* C_O near the a-HfO₂/a-InGa₃Zn₂O₈ interface, 6.8 Å from interface 2 on the amorphous InGa₃Zn₂O₈ side: r2SCAN meta-GGA (remark: one site in one model; one charge is only metastable; the glass itself may hold the carrier; includes a wider rearrangement of the stack; the same calculation in HSE06 missed its lab check) transition level above valence band of amorphous InGa3Zn2O8 (+2/+1) 2.61 eV
* W_Ga near the a-Al₂O₃/a-InGa₃Zn₂O₈ interface, interface 1, depth 0.6 Å into a-InGa₃Zn₂O₈, 4 oxygen neighbors: HSE06 hybrid DFT (remark: one site in one model; one charge is only metastable; the glass itself may hold the carrier; includes a wider rearrangement of the stack; not converged with the cell's size) transition level above valence band of amorphous InGa3Zn2O8 (+2/+1) 3.19 eV, transition level below conduction band of amorphous InGa3Zn2O8 (+2/+1) -0.33 eV, transition level above valence band of amorphous Al2O3 (+2/+1) 2.94 eV, transition level below conduction band of amorphous Al2O3 (+2/+1) 2.50 eV